Computed values

Formula & Space group & System & Functional & Result & observed \\
\hline
Ir6Zn3Al2Ga & Cmmm & - & OFR2 & volume 13.4 Å³ per atom & - \\
In2S3 & R-3c & Y substituting for In, 25% Y & vdW-DF-cx & calculated widest gap near the Fermi level 1.218 eV; calculated gap between filled and empty levels 1.218 eV & undoped In2S3 (β, I41/amd): band gap = 2.1 eV (indirect) \\
NiAl2O4 & Imma & - & PBEsol+DMFT & largest lasting moment of a d shell in the paramagnet 1.861 μB; largest instantaneous moment of a d shell 1.896 μB & - \\
ScCu4Ga3O8 & P2/m & Al substituting for Ga (site 3 of 3), 1 in 6 & HSE06 hybrid DFT & calculated widest gap near the Fermi level 2.693 eV; calculated gap between filled and empty levels 2.693 eV & - \\